{"compound": "ordered Sn0.125Ge0.875", "space_group": "R3, No. 146", "method": "DFT-r2SCAN", "cell length a [Å]": 10.13, "unit-cell edge length c [Å]": 6.045, "crystallographic density D_x [g/cm3]": 5.818, "mean distance to the closest neighbouring atom [Å]": 2.479}
{"compound": "RbNaLi2S2", "space_group": "P4mm", "method": "DFT-PBEsol", "cell length a [Å]": 4.132, "unit-cell edge length c [Å]": 7.534, "crystallographic density D_x [g/cm3]": 2.407, "mean distance to the closest neighbouring atom [Å]": 2.661}
{"compound": "Ba2SrLa3Ca6", "space_group": "I4mm, No. 107", "method": "DFT-r2SCAN", "cell length a [Å]": 6.205, "unit-cell edge length c [Å]": 28.70, "crystallographic density D_x [g/cm3]": 3.065, "mean distance to the closest neighbouring atom [Å]": 3.839, "shortest Ca–neighbor distance in the first coordination shell [Å]": 3.714, "longest Ca bond length in the first coordination shell [Å]": 4.560}
{"compound": "Au2AsPO8", "space_group": "C2, No. 5", "system": "+1.2% uniaxial strain parallel to [010]", "method": "DFT-r2SCAN", "remark": "doubtful: two programs disagree under PBEsol", "cell length a [Å]": 7.838, "lattice parameter b [Å]": 5.856, "mean distance to the closest neighbouring atom [Å]": 1.682, "shortest As–neighbor distance in the first coordination shell [Å]": 1.695, "longest As bond length in the first coordination shell [Å]": 1.701}